First-principles data

| Formula | Space group | Theory | Remark | ΔH_mix relative to MgPb7Se8 (C2/m) and MgPb7S8 (C2/m) [meV per atom] |
|---|---|---|---|---|
| monoclinic MgPb7SeS7 | Cm | HSE06 | doubtful: it includes the strain energy of another functional's geometry | 2.188 |